Calculated properties

* Al1 Mg1 Mo4 in C2/m, monoclinic: PBEsol V/N 15.9 A^3/atom
* Ge3Si3N8 in R3, +0.75% uniaxial strain along [0001]: MACE-MPA-0 (machine-learned potential) V/N 10.8 A^3/atom
* Au1 Cu1 Sn8 in C222, orthorhombic: SevenNet-0 (machine-learned potential) compression modulus 48 GPa
* Co2 Cu2 Ir1 Pt1 in P3m1, trigonal, uniaxial [0001] strain of +1%: LDA average DOS within approximately ±0.4 eV of the Fermi level 1.047 states/eV per atom, degree of spin polarisation around E_F -42.41 %, maximum local spin moment 1.690 μB
* TaTe2, sheet: revPBE WF 4.33 eV
* Hf3 Se5 Te1, ultrathin sheet, uniaxial Δa/a_0 = +1.6%, with a the shortest lattice vector: PBE ⟨d_NN⟩ 2.706 angstrom, geometric thickness (center to center of the outermost atoms) 3.390 angstrom, shortest center-to-vertex distance in the Se coordination polyhedron 2.679 angstrom, longest Se bond length in the first coordination shell 2.700 angstrom, transverse in-plane strain ε_trans -0.286 %
* molybdenum disulfide, ultrathin sheet, uniaxial Δa/a_0 = +2%, with a the shortest lattice vector: HSE06 theoretical VBM–CBM gap 2.01 eV
* CaAgCoAs2 in I-4m2, -1% biaxial strain in the (001) plane: PBE magnetic moment per atom 0.00 μ_B/atom
* Mo1 N2 W1 in Pmm2, orthorhombic: PBEsol V/N 10.0 A^3/atom
* SeMoO6 in Amm2: revTPSS (remark: doubtful: it includes the strain energy of another functional's geometry) ΔH_f -0.86 eV atom⁻¹
* CrTi5ZrN7 in I4mm, +2.4% shear strain between [001] and [100]: MACE-MPA-0 (machine-learned potential) strain energy 1.665 meV/atom, shear stress component 2.241 GPa
* Cu1 Fe8 Ni3 in P3̄m1, trigonal: PBEsol a-axis length 2.488 angstrom, lattice parameter c 24.93 angstrom, ρ 8.528 g/cm³, ⟨d_NN⟩ 2.487 angstrom, shortest center-to-vertex distance in the Ni coordination polyhedron 2.485 angstrom, longest Ni bond length in the first coordination shell 2.489 angstrom
* Nb1 O4 V1 in Cmmm, orthorhombic, ferromagnetic (001) planes stacked antiferromagnetically: PBEsol V/N 10.7 A^3/atom
* Ga1 In3 in Cmmm, orthorhombic: r2SCAN ΔH_f 0.05 eV atom⁻¹
* H6 Mg1 Zr1 in R3̄m, rhombohedral: PBEsol ρ 3.756 g/cm³, ⟨d_NN⟩ 1.947 angstrom, a-axis length 3.324 angstrom, lattice parameter c 16.86 angstrom, average of the 8 shortest interatomic distances from the Mg site 2.025 angstrom
* HfZrNbN3 in I4mm, +1% biaxial strain in the (110) plane: r2SCAN a-axis length 3.189 angstrom, lattice parameter c 13.77 angstrom, ρ 9.597 g/cm³, ⟨d_NN⟩ 2.211 angstrom, shortest center-to-vertex distance in the Nb coordination polyhedron 2.246 angstrom, longest Nb bond length in the first coordination shell 2.375 angstrom
* Ag5 Ba2 La1 Se6 in C2/m, monoclinic: PBEsol CBM effective mass 0.54 m_e
* brookite titanium dioxide in Pbca, orthorhombic, (001) biaxial strain, ε_∥ = -4.5%, ε_⊥ = 0: GFN1-xTB (tight binding) strain energy 44.20 meV/atom, average in-plane normal stress (+ tensile, − compressive) -17.86 GPa
* Al3 Ga1 N6 Sc2 in Cm, monoclinic: PBEsol V/N 11.8 A^3/atom
* Hg1 S2 Zn1 in P6₃mc, hexagonal: LDA elastic constant C33 133.8 GPa, elastic constant C44 21.91 GPa, Poisson's ratio (Hill) 0.353, polycrystalline longitudinal sound velocity 4.051 km/s, transverse wave speed c_T in a polycrystalline solid 1.929 km/s, Debye temperature Θ_D from the average sound velocity 232.2 K
* InB3Sb4 in Pm: PET-MAD-S 1.6 (machine-learned potential) minimum optical phonon frequency ω_min at the Γ point (imaginary modes negative) 44.03 cm⁻¹
* Cd1 Mg1 S1 Se1 in P3m1, trigonal, uniaxial [112̄0] strain of +3.6%: PBE CBM effective mass 0.17 m_e
* Cu1 F6 Fe1 Na1 in P321, trigonal: r2SCAN maximum local spin moment 4.270 μB
* Co3 Cu4 Ni1 in C2, monoclinic, biaxially strained by -1% in the (100) plane: EAM (force field) V/N 11.2 A^3/atom
* Mg1 O2 Zn1 in P4/mmm, tetragonal, biaxially strained by +3% in the (001) plane: PBE a-axis length 3.131 angstrom, lattice parameter c 4.182 angstrom, ρ 4.927 g/cm³, ⟨d_NN⟩ 2.091 angstrom, shortest center-to-vertex distance in the Mg coordination polyhedron 2.091 angstrom, longest Mg bond length in the first coordination shell 2.214 angstrom
* Ir1 Ni1 O6 Sr2 in I4/m, tetragonal: r2SCAN+rVV10 maximum local spin moment 1.736 μB
* Hf2 Mg1 O6 Zn1 in R3, rhombohedral: r2SCAN (remark: doubtful) harmonic average of the effective mass of holes over crystal directions 2.333 m_e
* Al1 C1 Mn3 in Pm3̄m, cubic: TPSS theoretical VBM–CBM gap 0.00 eV
* Ga1 Sb1 Se3, ultrathin sheet, +2% equibiaxial in-plane strain: PBE ⟨d_NN⟩ 2.718 angstrom, geometric thickness (center to center of the outermost atoms) 8.133 angstrom, shortest center-to-vertex distance in the Se coordination polyhedron 2.648 angstrom, longest Se bond length in the first coordination shell 2.942 angstrom
* Li4 O10 Si1 Sn1 Ti2 in P4̄m2, tetragonal: PBEsol theoretical minimum vertical band gap 3.370 eV
* zinc-blende germanium carbide in F4̄3m, cubic: r2SCAN (remark: doubtful) compression modulus 187 GPa
* Ni1 Pd1 Si2 in P2₁/m, monoclinic, biaxially strained by -0.5% in the (001) plane: PBEsol longest Pd bond length in the first coordination shell 2.839 angstrom, relative change in the (001) interplanar spacing 0.619 %